Calculated properties

tetragonal Mg₂VCo₅B₂ in P4/mbm
functional: r2SCAN
product of resistivity and electron mean free path along the least favourable axis: 62.1 ×10⁻¹⁶ Ω m²
current spin polarization: 25 %

orthorhombic CoCrSe₂ in Pmm2
functional: r²SCAN+rVV10
magnetic moment: 0.0 μB/atom

hexagonal YMgZn₂ in P6₃/mmc
functional: r2SCAN
shear modulus: 45.6 GPa
modulus of elasticity: 111 GPa
Poisson's ratio: 0.22
mass per unit volume: 5.05 g/cm³
bulk modulus: 64.9 GPa
universal anisotropy: 0.07

monoclinic Zr₂TeSe₂ in C2/c
functional: r2SCAN
real part of the dielectric constant at a wavelength of 633 nm: 4.1
imaginary relative permittivity (2nk) at 633 nm: 6.5

Tl2PuSnTe4 in P2/m
functional: HSE06
calculated VBM–CBM gap: 0.0 eV

CsYSiO4 in P21/m
functional: r²SCAN with spin–orbit coupling
spin-splitting energy ΔE (VB): 0.00 meV
valence-band spin-splitting coefficient α: 0.00 eV Å
conduction-band spin splitting Δc: 0.00 meV
linear spin-splitting coefficient of the conduction band: 0.00 eV Å

triclinic Mo₅O₁₄ in P1̄
functional: HSE06
calculated VBM–CBM gap: 0.5 eV

Mn2CrVSe6 in R3
functional: r2SCAN
product of resistivity and electron mean free path along the least favourable axis: 60.4 ×10⁻¹⁶ Ω m²
current spin polarization: 100 %

CsCdMnCl5 in C2/c
functional: r²SCAN+U+rVV10
3p-projected electron count per Cl site in the occupied bands: 5.7
DOS-weighted average of E − E_VBM over occupied Cl 3p states: -1.66 eV

tetragonal BaPd₂Al₂ in I4/mmm
functional: r2SCAN
interband contribution to ε2 at 3 eV: 4.0
interband contribution to ε2 at 5 eV: 3.7

orthorhombic MgFe₂B₄ in Immm
functional: r2SCAN
bulk modulus: 198 GPa

Mg9In4 in I4/m
functional: r2SCAN
real part of the dielectric constant at a wavelength of 633 nm: -34
imaginary relative permittivity (2nk) at 633 nm: 18